DFT results

Within PET-OMAD-S (machine-learned potential), Cd2AsCl in I-42d is found to have a K_0 of 34 GPa.

Sc2MgO4 in R3m was studied in r2SCAN meta-GGA, where its hole eff. mass (directional harmonic avg.) equals 1.059 mₑ.